Simulation summary

Crystal & Symmetry & Case & Theory & Result \\
\hline
barium titanate & Amm2, no. 38 & lutetium on the barium site (Lu$_{Ba}$), 12.5% Lu & DFT (r2SCAN) & lattice constant a 3.975 Å; lattice constant b 5.634 Å; lattice constant c 5.678 Å; change in volume per atom -2.366 % \\
TaW$_2$SnS$_8$ & - & free-standing 2D crystal & DFT-PBEsol & lattice constant a 3.247 Å; lattice constant b 11.61 Å; height between the outermost atoms 3.153 Å \\
La2SnI2 & R-3m & Sr substituting for La, 1 in 14 & r2SCAN+D3(BJ) & lattice constant a 4.613 Å; lattice constant c 32.88 Å; mean distance from the doped site to its 6 nearest neighbours 3.345 Å; change in volume per atom 0.094 % \\
Ti$_5$Ru$_4$Ga & P4/mmm, no. 123 & - & DFT (r2SCAN) & lattice constant a 3.084 Å; lattice constant c 15.37 Å \\